DFT results

compound  space group  case  theory  volume [Å3/atom]
AlBAs2  R3m, no. 160  -  DFT-PBEsol  18
sodium scandium ruthenium hydride (NaScRuH6)  F-43m, no. 216  -  PET-OMAD-S (machine-learned potential)  8
MgCdSn2P4  I-4  -  DFT-r2SCAN  25
CuGe2Sb2As  Cm, no. 8  -  DFT-r2SCAN  26
Ta-Mo compound Ta5Mo3  Im-3m, no. 229  -  EAM (force field)  17
Sc-Ag-Ga compound Sc2AgGa3  Pmm2, no. 25  at 8 GPa  PET-OMat-S (machine-learned potential)  17
CaScAu2Ga2  P-3m1  -  DFT-HSE06  20
sodium rhodium fluoride (NaRhF6)  R-3, no. 148  -0.8% biaxial strain parallel to (0001)  DFT-r2SCAN  14
Pt-Au compound PtAu5  Cmmm, no. 65  -1.2% biaxial strain parallel to (100)  rMS-RPBEl  17
cesium hexafluoroosmate(V)  R-3, no. 148  +3% [1-100] uniaxial strain  PET-OMat-S (machine-learned potential)  20
AuAgBr6  R-3  -  DFT (LDA)  25
PbCdSn2Te2Se2  Pmmm  -  optB88-vdW  30